Within r2SCAN, ZrTi3Si4 (Pm) ((001) biaxial strain, ε = +3.6%) is found to have an electronic DOS in a window of about ±0.2 eV centered on the Fermi energy of 0.289 states/eV per atom.

WMoB4 (P-3m1) ((0001) biaxial strain, ε = +1.2%) was studied in PBEsol, where its electronic DOS in a window of about ±0.4 eV centered on the Fermi energy equals 0.283 states/eV per atom, its E(ε) − E(0) equals 5.291 meV/atom and its mean in-plane stress σ∥ (positive = tensile) equals 7.714 GPa.

BaSr2Cr2O7 (I4/mmm) was studied in r2SCAN, where its net magnetization equals 0.33 μB/atom.

Within PBEsol, Fe2CoNi2 (I4mm) (remark: doubtful) is found to have an E_f of 0.02 eV per atom.

Within PET-OMAD-S (machine-learned potential), Ga3AlAs2Sb2 (Pmm2) is found to have an arithmetic mean of the Voigt and Reuss shear moduli of 32.51 GPa and a VRH Young's modulus of 81.43 GPa.

zincite (ZnO) (+2% [1-100] uniaxial strain) was studied in LDA, where its reciprocal of the direction-averaged inverse hole effective mass equals 0.452 mₑ, its E(ε) − E(0) equals 1.693 meV/atom and its applied uniaxial stress (σ > 0 for tension) equals 2.502 GPa. As measured, unstrained ZnO (wurtzite, P63mc) has a hole mass of 0.59 m_e (single value).

Within PBEsol, Ca3Ag3As2P (P-6) is found to have a mass density of 5.720 g/cm^3 and a mean nearest-neighbor separation of 2.755 Å.

Zn2TiGeO6 (R3) was studied in MACE-MPA-0 (machine-learned potential), where its second-order elastic constant C44 equals 23.03 GPa.

Hf2VS6 (C2/m) ((010) biaxial strain, ε∥ = +3.6%, ε⊥ = 0) was studied in PBE+D3(BJ), where its electronic DOS in a window of about ±0.2 eV centered on the Fermi energy equals 0.467 states/eV per atom, its near-EF spin polarization equals 96.43 %, its maximum atom-resolved spin moment equals 1.032 μ_B and its mean in-plane stress σ∥ (positive = tensile) equals 3.083 GPa.

Within r2SCAN, HfMo2N3 (P63/mmc) is found to have an electronic DOS in a window of about ±0.4 eV centered on the Fermi energy of 0.315 states/eV per atom.

WVS2Se2 (P3m1) ((0001) biaxial strain, ε = -2%) was studied in PBE+D3(BJ), where its cell parameter a equals 3.151 Å, its lattice parameter c equals 12.32 Å, its mass density equals 7.158 g/cm^3, its mean nearest-neighbor separation equals 2.405 Å, its minimum first-shell distance around W equals 2.397 Å and its longest W bond length in the first coordination shell equals 2.522 Å.

Ag2SnCl6 (P4/mnc) was studied in LDA, where its computed VBM–CBM gap equals 1.05 eV.

alpha-W was studied in rev-vdW-DF2, where its electronic DOS in a window of about ±0.2 eV centered on the Fermi energy equals 0.467 states/eV per atom, its mean carrier speed at the Fermi energy equals 8.166 10⁵ m/s, its arithmetic mean of the Voigt and Reuss shear moduli equals 154.6 GPa, its VRH Young's modulus equals 398.0 GPa, its second-order elastic constant C11 equals 532.5 GPa and its second-order elastic constant C12 equals 201.2 GPa. Experimentally, it has a shear modulus of 151.4 GPa (single crystal, 298 K, same in all directions), a Young's modulus of 410 GPa (bcc), a C11 of 522.39 GPa (cubic, single crystal, 297 K) and a C12 of 198 GPa (bcc, single crystal, 298 K).

CaB6 (Pm-3m) was studied in r2SCAN, where its arithmetic mean of the Voigt and Reuss shear moduli equals 92.05 GPa, its VRH Young's modulus equals 230.5 GPa, its second-order elastic constant C11 equals 451.6 GPa, its second-order elastic constant C12 equals 6.43 GPa, its second-order elastic constant C44 equals 46.05 GPa and its Poisson's ratio (Voigt–Reuss–Hill average) equals 0.252. When it is measured, the Young's modulus is 452 GPa (CaB6 type).

BiBa2NbO6 (P4/mmm) was studied in PBE, where its E_f equals -2.33 eV per atom.

Within LDA, Pb2NI (R-3m) is found to have an electronic DOS in a window of about ±0.2 eV centered on the Fermi energy of 0.147 states/eV per atom.